We ran HSE06 ΔSCF on r²SCAN+rVV10 geometries on a surface Hf atom (bonded to 6 O, and to Cl of the adsorbate; 1.1 Å below the adsorbate-free surface's top heavy atom) beside intact adsorbed TiCl4 on bare monoclinic HfO2(001) (coverage 0.95 per nm²) (remark: its lab check passed, but had no case like this; the surface is metastable, as it has a lower form; at best metastable, as a reacted form is lower; less sure for a transition metal in a compound) and found that its core-level Hf 4f7/2 binding-energy shift (relative to the substrate's own line) is 0.46 eV.